Calculated properties

Calculations on Zr4Sc3Ge6Te in Pmmn with r²SCAN+rVV10 yield an E_f of -1.0 eV atom⁻¹.

Calculations on Yb2Si5N8 in Pmn21 with r2SCAN yield a calculated density of 5.62 g/cm3, a decomposition energy ΔE_d (compound minus competing phases) of 29 meV/atom and an E_coh per atom of 5.73 eV atom⁻¹.

Calculations on InSc4SrON2 in Cmcm with r2SCAN (remark: the magnetic order is undecided) yield a maximum on-site magnetic moment of 0.09 Bohr magnetons, a μ_0M of 0.05 T and an absolute value of the spin polarization at E_F of 23 %.

Calculations on Nb9C8 in P63/mcm with r2SCAN yield a total magnetic moment per atom of 0.0 μ_B/atom.

Calculations on ZnIn3P4 in P-43m with r²SCAN+rVV10 yield a compression modulus of 71 GPa.

With r2SCAN, we obtain for IrGe2 in P2/m a total magnetic moment per atom of 0.0 μ_B/atom.

With HSE06, we obtain for VLiSiO4 in Pnma a V/N of 10 Å³ per atom.

Calculations on four-layer hexagonal barium ruthenate with r2SCAN yield an E_f of -2.0 eV atom⁻¹.

Calculations on the (100) facet of Si7O4N2 in P21 with r2SCAN yield a surface energy of 1.9 J m-2.

With r2SCAN, we obtain for S6O17 in P1 a V/N of 14 Å³ per atom.

With a hydrogen-like model (on r²SCAN's band mass), we obtain for fluorine at the oxygen position in ZnMgO2 in Fd-3m (remark: a hydrogen-like estimate) a HSE06 donor transition level of the dopant below the conduction-band minimum of 0.02 eV and a deepest defect transition level measured from the nearer of the VBM and CBM (HSE06) of 0.02 eV.

With r2SCAN, we obtain for MoTc2Si in P42/n a V/N of 14 Å³ per atom.